DFT results

Crystal, Symmetry, Case, Method, Remark, Result
MnAuAg, I4mm, "(110) surface, 11.8 Å film", DFT (r2SCAN), doubtful, density of states within about 0.2 eV of the Fermi level 0.387 states/eV per atom
ordered Sn0.25Ge0.5Si0.25Se2, P2, -, DFT (r2SCAN), -, energy of formation -0.4 eV/atom
Ca2Ga2O5, Ima2, "Zr substitutional on Ga (4-fold site), 1 in 8", SevenNet-0 (machine-learned potential), -, substitution energy -2.0 eV
Zr6AlO, R-3, "(11-20) facet, 12.5 Å film", HISS, -, density of states within about 0.2 eV of the Fermi level 0.697 states/eV per atom
In8BiAs9, R3m, far pair, hybrid DFT (HSE06), -, calculated gap between filled and empty levels 0.000 eV
MgSc4PtCu2, R-3m, -, WC, doubtful: it includes the strain energy of another functional's geometry, energy of formation -0.4 eV/atom
LaCoBC, P4/nmm, -, DFT (PBEsol), -, volume 13 Å³/atom
MgIr2Zn6, -, "(11-20) film, about 7 Å thick ({10-10} on the underlying hexagonal axes), with Cd for the outermost Zn", DFT (PBEsol), -, density of states within about 0.2 eV of the Fermi level 0.436 states/eV per atom
SrPdZnSn2, -, "(100) film, about 9 Å thick (on the ordered crystal's own axes), with Ni for the outermost Pd", HSE12s+SOC, -, density of states within about 0.2 eV of the Fermi level 0.424 states/eV per atom
TaSn2, I4/mcm, -, DFT (r2SCAN), -, energy of formation 0.0 eV/atom
InCu3O2, Cmce, "(110) facet, 9.2 Å film", hybrid DFT (HSE06), -, ionization energy 4.9 eV
ordered PtTe0.875Se0.125, R3m, -, SG4, doubtful: it includes the strain energy of another functional's geometry, energy of formation -0.3 eV/atom
Ba2CaPbSe4, P2/m, -, DFT (r2SCAN), -, calculated band gap 2.4 eV
Ta2Co6B, Fm-3m, "(111) facet, 16.9 Å film", DFT (PBEsol), -, work function 5.2 eV
V2Sn, I4/mmm, "(100) surface, 6.5 Å film", DFT (PBEsol), doubtful, density of states within about 0.2 eV of the Fermi level 1.090 states/eV per atom
RhPtPd4, -, "(001) film, about 13 Å thick (on the ordered crystal's own axes), with Ni for the outermost Pd", DFT (r2SCAN), -, net moment 0.7 μB/atom
Rb2CuTaSe4, Fddd, "(010) surface, 13.8 Å film", r2SCAN+SOC, doubtful: it includes the strain energy of another functional's geometry, surface energy 0.2 J/m2
stibnite Sb2S3, Pnma, "As substituting for Sb (3-fold site), 1 in 16", DFT (LDA), doubtful: it includes the strain energy of another functional's geometry, substitution energy 0.5 eV
ordered AlAs0.6Sb0.4, Cm, "(010) facet, 4.2 Å film", PBEsol+D3, -, ionization energy 5.3 eV
chalcopyrite CuInTe2, -, "Sb substitutional on In, 1 in 8", DFT (r2SCAN), -, substitution energy 1.8 eV
hexagonal PtSn, -, "Zn substitutional on Sn, 1 in 24", DFT (PBEsol), -, substitution energy 0.7 eV
Mg3V2O8, Cmce, "Ag substitutional on Mg (site 2 of 2), 1 in 6", DFT (LDA), -, net spin moment of the cell 1 μB; largest spin moment on one atom 0.400 μB
Ti3NbMo5, Imm2, -, DFT (PBEsol), -, density of states within about 0.4 eV of the Fermi level 1.039 states/eV per atom; energy of mixing from Nb4Mo5 and Ti4Mo5 in the I4/mmm structure 1.471 meV/atom
Na2AgCl3, C2/m, "Zn substitutional on Ag, 1 in 5", GW (G0W0 from HSE06), -, calculated widest gap near the Fermi level 2.185 eV; calculated gap between filled and empty levels 2.165 eV